Calculated properties

1. VW₃CN (#44): rev-vdW-DF2 density of states within about 0.2 eV of the Fermi level 0.407 states/eV per atom